Simulation summary

Calculations on Ru(EtCp)(dmpd) adsorbed on Ru(0001) precovered with 7.5 NH per nm² (1.59 nm² cell, dmpd: 2,4-dimethylpentadienyl) with RPBE//rev-vdW-DF2 (remark: the same calculation in rev-vdW-DF2 missed its lab check on clean surfaces; it binds differently on the clean surface) yield a ΔΔE_ads vs. clean surface (positive = weaker binding) of -0.02 eV. Calculations on the band of the antisymmetric C-H stretch of CH3 bonded to N (the higher in wavenumber of 2 such; 2 modes per cell) at the reacting site after the step O-H* + SiMe2(NMe2)2 → O-SiMe2(NMe2)* + HNMe2 on hydroxylated m-HfO2(-111) (2.3 terminal OH and 2.3 μ-OH per nm²) (1.3 nm² cell) with PBEsol (remark: not checked against measurements; the product may have lower forms; rough, from few k-points) yield a total in-plane IR intensity per cell (both components added) of 15 km/mol.